DFT results

compound	space group	case	functional	result
Co2PtSc	P4/mmm	P = 10 GPa	mBEEF	calculated band gap Eg 0.00 eV
NiMo	Pmma	-	revTPSS	electronic DOS in a window of about ±0.2 eV centered on the Fermi energy 0.870 states/eV per atom; mean Fermi speed 3.460 10⁵ m/s